At the r²SCAN level, an O vacancy with added N near the interface of amorphous HfO2 on amorphous InGa3Zn2O8 (0.1 Å into the amorphous HfO2 from interface 2) (remark: one site in one model; the glass itself may hold the carrier; the passivant doesn't stay bonded at the defect; the defect moves or rebonds away from this site; includes a wider rearrangement of the stack; its depth differs with its charge; the same calculation in HSE06 missed its lab check) shows a transition level above valence band of amorphous InGa3Zn2O8 (+5/+4) of 0.37 eV.